Computed values

Calculations on TiMoN [I41md] with LDA yield a N(E) within ~0.2 eV of E_F of 0.818 states/eV per atom.